Simulation summary

a single Hf adatom on Ru(0001); RPBE (remark: the same calculation in r2SCAN+rVV10 missed its lab check on metal adatoms); adsorption energy from the free atom (negative if bound): -6.571 eV
one adsorbed Fe atom on an Mo(110) substrate; GGA-PBEsol (remark: the same calculation in r2SCAN+rVV10 missed its lab check on metal adatoms); adsorption energy from the free atom (negative if bound): -4.885 eV
Ru adatom on pseudomorphic 2 ML Ni/Cu(111); RPBE (remark: the same calculation in r2SCAN+rVV10 missed its lab check on metal adatoms; the added element's arrangement is assumed); adsorption energy from the free atom (negative if bound): -4.113 eV
single adatom of Cu on the W(110) substrate capped with one pseudomorphic Au layer; r2SCAN+rVV10 (remark: this method missed its lab check on metal adatoms; the added element's arrangement is assumed); adsorption energy from the free atom (negative if bound): -3.292 eV
one adsorbed Ru atom on an Ta(110) substrate; GGA-PBEsol (remark: the same calculation in r2SCAN+rVV10 missed its lab check on metal adatoms); adsorption energy from the free atom (negative if bound): -7.766 eV